Simulation summary

r2SCAN predicts that Rb$_2$SnH$_5$F (I4mm, no. 107) (under uniaxial strain of +0.75% in the [100] direction) has a median of the optical transition energies of 8.060 eV, an energy relative to the unstrained structure of 0.026 meV/atom and a longitudinal stress in uniaxial tension (+) or compression (−) of 0.156 GPa.
r2SCAN predicts that AgAlIBr$_3$ (P1, no. 1) has a theoretical density of 3.929 g/cm^3, an average nearest-neighbor distance ⟨d$_{NN}$⟩ of 2.423 angstrom, a unit-cell edge length a of 6.173 angstrom, a lattice constant b of 6.224 angstrom, a cell length c of 6.862 angstrom and a mean distance between the I site and its first-shell neighbors of 2.551 angstrom.
When HgO (montroydite, Pnma) is measured, the density is 11.21 g/cm³ (298 K, X-ray density). PBEsol gives HgO (F-43m) a theoretical density of 10.14 g/cm^3, an average nearest-neighbor distance ⟨d$_{NN}$⟩ of 2.258 angstrom, a unit-cell edge length a of 5.215 angstrom and a minimum pair distance r$_{min}$ around Hg sites of 2.258 angstrom.
evGW0@r2SCAN gives NaCuBi2O2S2 (P-4m2) a lowest photon energy hν with α ≥ 10 μm⁻¹ of 2.779 eV, a spectral reflectance at 589 nm of 26.90 %, a refractive index at 589 nm of 3.142, an imaginary refractive index (589 nm) of 0.198, a refractive index at 193 nm of 2.232 and an imaginary refractive index (193 nm) of 2.123.
r2SCAN predicts that In$_5$PAs$_4$ (Imm2, no. 44) (remark: doubtful: the gap is so narrow that the bands may be inverted) has an electron effective mass m* of 0.02 m₀.
PET-OMAD-S (machine-learned potential) gives LiAgCu4Ga2S8 (Amm2) (-2% biaxial strain in the (010) plane) a volume of 18.1 A^3/atom.
MS-B86bl predicts that BaSbAs$_2$ (C2/m, no. 12) (sheared by +6.75% between the [010] and [100] axes) has an electronic DOS in a window of about ±0.2 eV centered on the Fermi energy of 0.061 states/eV per atom.
PBEsol predicts that Ti6Al2C (Fm-3m) has a net magnetic moment μ of 0.21 μB per atom.
HSE06+D3 gives C$_7$H$_6$ClN$_3$O$_4$S$_2$ (P1, no. 1) ((001) plane strained biaxially by +1%) a calculated bandgap of 4.57 eV.
HSE06 predicts that CaNiSi$_2$ (Cmmm, no. 65) has a B$_0$ of 102 GPa.
LAK predicts that CaAgBi (P4/nmm, no. 129) has an electronic DOS in a window of about ±0.2 eV centered on the Fermi energy of 0.059 states/eV per atom.
PBEsol predicts that Pt$_5$NiSi$_6$ (C2/m, no. 12) has an electronic DOS in a window of about ±0.4 eV centered on the Fermi energy of 0.359 states/eV per atom.
B1WC gives InAl$_4$N$_2$P$_3$ (R3m, no. 160) ((0001) plane strained biaxially by -1%) a calculated direct gap E$_g$,dir of 0.613 eV.
r2SCAN predicts that MnCoPd$_2$Cu$_8$ (I4mm, no. 107) has a net magnetic moment μ of 0.51 μB per atom.
HSE12 predicts that Ti$_3$NbW$_2$Ag$_2$ (Pmm2, no. 25) (at p = 3 GPa) has an electronic DOS in a window of about ±0.2 eV centered on the Fermi energy of 0.700 states/eV per atom.
HSE06 gives SnSi$_3$C$_2$Ge$_2$ (P-4m2, no. 115) (remark: doubtful: it includes the strain energy of another functional's geometry) a formation energy per atom of 0.15 eV/atom.
r2SCAN gives TiTa2Ge6 (C222) (+1.6% uniaxial strain along [001]) a distance from Ge to its farthest first-shell neighbor of 2.897 angstrom and a mean lateral strain ε$_{lat}$ of -0.300 %.
PBEsol gives Ga$_4$NPSb$_2$ (R3m, no. 160) a volume of 21.9 A^3/atom.
PBEsol gives Pd7Sn3 (C2/m) an electronic DOS in a window of about ±0.2 eV centered on the Fermi energy of 0.384 states/eV per atom, a Voigt–Reuss–Hill shear modulus of 43.05 GPa, an E$_{Hill}$ of 118.7 GPa, a Poisson's ratio ν$_H$ in the Hill approximation of 0.379, a polycrystalline longitudinal sound velocity of 4.408 km s⁻¹ and a transverse sound velocity v$_t$ of the polycrystalline aggregate of 1.949 km s⁻¹.
HSE06 gives FeCo$_3$Si$_2$ (C2/m, no. 12) (at p = 10 GPa) an electronic DOS in a window of about ±0.2 eV centered on the Fermi energy of 0.092 states/eV per atom, a spin polarisation near the Fermi level of 100 % and a max. atomic spin moment m$_s$ of 3.303 μ_B.
r2SCAN gives TaWIr$_3$Co$_3$ (Amm2, no. 38) a unit-cell edge length a of 4.316 angstrom, a lattice constant b of 5.404 angstrom, a cell length c of 9.209 angstrom, a theoretical density of 17.29 g/cm^3, an average nearest-neighbor distance ⟨d$_{NN}$⟩ of 2.602 angstrom and a distance from tungsten to the closest atom in its first coordination shell of 2.576 angstrom.
BEEF-vdW gives TiHfZrTaSe8 (Cm) (at 2 GPa) an electronic DOS in a window of about ±0.4 eV centered on the Fermi energy of 0.369 states/eV per atom.
PBEsol gives SnGeSc4Te8 (R3m) an electron effective mass m* of 0.77 m₀.
HLE17 predicts that SnCdSSe (P2/m, no. 10) has a lowest photon energy hν with α ≥ 10 μm⁻¹ of 1.837 eV, a spectral reflectance at 589 nm of 43.56 %, a refractive index at 589 nm of 4.574, a refractive index at 193 nm of 0.950 and an imaginary refractive index (193 nm) of 1.632.